Computed values

Compound; Space group; System; Theory; Remark; Result
a-SiCN:H (21 at.% H, Si46N32C26H28); -; reaction Si-H + HF → Si-F + H2 of one molecule with one Si-H bond, at one 1.49 Å bond picked as typical, with the attacked Si bonded to H at 1.49, N at 1.87, C at 1.88 and C at 1.98 Å, and the leaving H to 1 Si; r²SCAN+rVV10; "this method missed its lab check on reaction energies; the glass is a bond-switching model; this glass's gap and easiest reactions may be those of defects"; energy change on reaction (starting from the free gas and the empty glass, by-product lost to the gas phase, negative if energetically favoured) -1.52 eV
the reaction dmap* + NH3* → Hdmap* + NH2* on Cu(111); -; Hdmap: 1-dimethylamino-2-propanol, dmap: 1-dimethylamino-2-propoxide; harmonic transition-state theory on optB88-vdW//rev-vdW-DF2; the same calculation in rev-vdW-DF2 missed its lab check on barriers; "log10 of the forward rate constant in site⁻¹ s⁻¹ at 200 °C and unit coverages 3.2; log10 of the forward rate constant in site⁻¹ s⁻¹ at 300 °C and unit coverages 4.7; log10 of the forward rate constant in site⁻¹ s⁻¹ at 400 °C and unit coverages 5.8; 300 °C reverse rate constant per site at unit coverages, log10(k/s⁻¹) 11.7"
single-layer GaS on top of polar single-layer α-In2Se3; -; 2×2 on √3×√3 cells, rotated by 30°, the polar layer strained to fit; r²SCAN+rVV10; not checked against measurements; "biaxial strain of the α-In2Se3 layer 2.53 %; magnitude of the electrostatic potential step across a lone α-In2Se3 layer on this lattice 1.314 V; equibiaxial strain in the GaS layer 0.00 %"
rearranged form of bare C54-TiSi2(001), after adsorbing 7.7 Cl per nm²; -; cell area 1.57 nm²; r²SCAN+rVV10; "a rebuilt layer, which a real surface needn't reach; from a provisional projection"; "mean ICOHP of the intact back bonds to Si, Ti before the modification (surface Si bonded to 1 Cl of the added atoms) -2.44 eV; mean ICOHP of the intact back bonds to Si, Ti after the modification (surface Si bonded to 1 Cl of the added atoms) -1.97 eV"
a-Al2O3 (7.2 OH/nm²); -; "MoCl5 adsorbed on a full inhibitor layer of ethanol (bound by EtOH + OH* → C2H5O* + H2O; 5.4 per nm²), at a gas pressure of 10 Pa, in a 1.11 nm² simulation cell"; transition-state theory on r²SCAN+rVV10; "not checked against measurements; one patch of a glass that a learned potential made; the slab has a lower form; with estimated vibrations"; log10 of the equilibrium fractional coverage by the intact molecule at 400 °C, ignoring reactions -8.4
β-Si3N4; P63/m; interstitial As, charge +2, 1 unpaired electron; r²SCAN; -; shortest As–N distance around As (×6) 2.47 angstrom
gas-phase dissociative electron attachment e⁻ + C5Me5 → C10H14 (SMILES C=C1C(C)=C(C)C(C)=C1C) + H⁻; -; parent molecule: pentamethylcyclopentadienyl radical; CCSD(T)//ωB97X-D3(BJ); not checked against measurements; Eth (thermochemical, 0 K) 1.35 eV
(30-32) twin grain boundary in WC-structure MoP; -; -; RPBE; not checked against measurements; work of separation, W_sep 2.24 J m⁻²
Si–O bond scission by aqueous HF in the presence of H3O⁺ for the SiH(OH)2–OSiH3 cluster model of hydrogen silsesquioxane (HSQ); -; associative route in 1 M pre-associated etchant with 3 extra explicit solvent waters; ωB97M-V/SMD//B3LYP-D4; this method missed its lab check; "ΔE‡_elec(gas) contribution to ΔG‡ (25 °C) -25.8 kJ/mol; solvation part of ΔG_act (continuum model, T = 25 °C) 15.9 kJ/mol; zero-point correction to the Gibbs free energy barrier at 25 °C 14.4 kJ/mol; finite-temperature enthalpy correction to the Gibbs free energy barrier (without ZPVE) at 25 °C -1.2 kJ/mol; contribution of the entropy of activation to ΔG‡ at 25 °C (−TΔS‡) 55.6 kJ/mol"
Ni(CO)4 adsorbed on Ni-terminated δ-Ni2Si(100) (axes b < a < c); -; -; detailed balance with unit sticking on rev-vdW-DF2; "this method missed its lab check on binding energies; some starts fell apart, so it may be short-lived"; "log10 of the rate constant for desorption in s⁻¹ at 200 °C -4.0; log10 of the rate constant for desorption in s⁻¹ at 300 °C -0.4; log10 of the rate constant for desorption in s⁻¹ at 400 °C 2.1"
CHCHO adsorbed on Ir(111); -; -; optB88-vdW//rev-vdW-DF2; the same calculation in rev-vdW-DF2 missed its lab check; E_form (ref. CH4(g), H2O(g), H2(g)) 1.94 eV
hcp Ru(0001) / 6 atomic planes of O-terminated rutile RuO2(100) / hcp Ru(0001) junction; -; stack given from the bottom up, 12/5/12 in-plane cell matching, maximum strain 3%, parallel close-packed rows; PBEsol; "the same calculation in r2SCAN missed its lab check; an idealized interface; a layer is distorted or partly rebuilt"; work of adhesion per unit area of the upper Ru to the RuO2 2.52 J m⁻²